Calculated properties

## NTa (Fm-3m), suspended 0.61 nm diameter [100]-oriented nanowire, 12 atoms/cell, cell formula Ta6N6
r²SCAN results
remark: partly reconstructed from the ideal cut
mean change in bond length after relaxation, relative to the as-cut structure: 1.8 %
maximum internuclear distance across the wire: 4.9 Å